DFT results

[r2SCAN+rVV10] CsDyCdTe3 in Cmcm, (010) surface: surface energy = 0.28 J/m2
[r2SCAN+rVV10] (103) tetragonal MnIr2 surface in I4/mmm: surface energy = 2.66 J/m2
[r2SCAN] (001) orthorhombic CoRhAs surface in Pnma: surface energy = 1.48 J/m2
[r2SCAN+rVV10] (112) tetragonal ThPd5Ag2 surface in I4/mmm: surface energy = 1.70 J/m2
[r2SCAN] (10-12) hexagonal Zr2TlC surface in P63/mmc: surface energy = 1.87 J/m2
[r2SCAN] (101) monoclinic Sc5SiSe5 surface in C2/m: surface energy = 0.62 J/m2
[r2SCAN] AgBiOSe in P4/nmm, (100) surface: surface energy = 0.51 J/m2
[r2SCAN] Ti4CO in I-4m2, (001) surface: surface energy = 2.02 J/m2
[r2SCAN] (010) orthorhombic HfBi surface in Cmcm: surface energy = 0.62 J/m2
[r2SCAN+rVV10] (01-1) triclinic Hg8Bi surface in P-1: surface energy = 0.51 J/m2
[r2SCAN] (110) half-Heusler ScPtSb surface: surface energy = 1.35 J/m2
[r2SCAN+rVV10] Cu2GaAlTe4 in I-4, (110) surface: surface energy = 0.51 J/m2